DFT results

[DFT-PBE] CuAlNCl (P3m1, no. 156), (112̄0) surface plane, film thickness 4.9 Å: IP = 5.03 eV